{"formula": "perovskite terbium manganite", "xc": "r2SCAN+U", "ρ [g cm⁻³]": 7.60, "formation energy ΔEcp relative to the most competing phases [meV atom⁻¹]": -37}
{"formula": "tetragonal Ba2Ga", "sg": "I4/mmm, #139", "xc": "vdW-DF3-opt2", "average volume per atom [Å^3/atom]": 41.0}
{"formula": "orthorhombic Ti4Mo2Si5(010) surface", "sg": "Ibam, #72", "xc": "r2SCAN", "WF [eV]": 4.56}
{"formula": "La7Pd3", "sg": "P63mc", "case": "dilute Si solute", "xc": "r2SCAN", "heat of solution of silicon on the palladium sublattice [eV]": -1.67, "Pd-site substitutional solution enthalpy of Si at solute saturation [eV]": 0.13, "volume change per Si atom substituting for Pd [Å^3]": 4.1, "Si–vacancy binding energy for Si on the Pd site [eV]": -0.06}
{"formula": "orthorhombic La2Te2S", "sg": "Cmc21, #36", "xc": "G0W0 from r2SCAN (with r2SCAN's spin-orbit coupling added)", "smallest direct bandgap in single-shot GW (G₀W₀) with spin–orbit effects [eV]": 2.23, "theoretical energy difference between the lowest direct and fundamental quasiparticle gaps (G₀W₀ including spin–orbit coupling) [eV]": 0.11}
{"formula": "triclinic Sr23NiNb4O32", "sg": "P1, #1", "xc": "r2SCAN", "remark": "the magnetic order is undecided", "magnetization M [Bohr magnetons per atom]": 0.03}
{"formula": "trigonal K2Ca2Si2O7", "sg": "P-31m, #162", "xc": "r2SCAN+rVV10", "magnetization M [Bohr magnetons per atom]": 0.00}
{"formula": "orthorhombic LaPd5P2(103) surface", "sg": "Immm, #71", "xc": "the study of adsorption in HSE06 (starting from r2SCAN's structures)", "hybrid-DFT (HSE06) adsorption energy for *H [eV]": -0.73, "hybrid-DFT (HSE06) adsorption energy for *S [eV]": -1.098, "E_ads(H) − E_ads(S) (HSE06) [eV]": 0.37}
{"formula": "rhombohedral Rh2B(0001) surface", "sg": "R3m, #160", "xc": "r2SCAN", "specific surface energy [J/m^2]": 1.83}
{"formula": "LaIn3I6", "sg": "P21/c", "case": "(011) surface", "xc": "r2SCAN+rVV10", "specific surface energy [J/m^2]": 0.17}
{"formula": "orthorhombic cesium pentafluorotellurate(IV)", "sg": "Pnma, #62", "xc": "r2SCAN+rVV10", "separation between the STH level and the top of the valence band [eV]": 3.74, "EST(h⁺) [eV]": 1.345}
{"formula": "cubic LaPt3Se4", "sg": "Pm-3n, #223", "xc": "r2SCAN", "ρ [g cm⁻³]": 9.85, "formation energy ΔEcp relative to the most competing phases [meV atom⁻¹]": 84, "crystal binding energy relative to isolated atoms [eV atom⁻¹]": 4.80, "D(EF) [per eV per atom]": 0.40}
{"formula": "cubic magnesium orthogermanate", "sg": "Fd-3m, #227", "case": "neutral vacant O site (Va_O), at the O-rich extreme", "xc": "r2SCAN", "E_f [eV]": 5.00}
{"formula": "Ca(OH)2", "sg": "P-3m1", "xc": "r2SCAN+rVV10", "ρ [g cm⁻³]": 2.34, "formation energy ΔEcp relative to the most competing phases [meV atom⁻¹]": -40, "crystal binding energy relative to isolated atoms [eV atom⁻¹]": 4.57, "observed": "density 2.23 g/cm³ (portlandite, given as specific gravity), cohesive energy 2097.9 kJ/mol (298.15 K, enthalpy of atomisation at 298 K)"}
{"formula": "triclinic barium pyrovanadate(010) surface", "sg": "P-1, #2", "xc": "the study of adsorption in HSE06 (starting from r2SCAN's structures)", "hybrid-DFT (HSE06) adsorption energy for *H [eV]": -0.17}
{"formula": "orthorhombic Bi2GeO5", "sg": "Cmc21, #36", "xc": "r2SCAN+rVV10", "ρ [g cm⁻³]": 8.26, "formation energy ΔEcp relative to the most competing phases [meV atom⁻¹]": -1, "crystal binding energy relative to isolated atoms [eV atom⁻¹]": 4.52}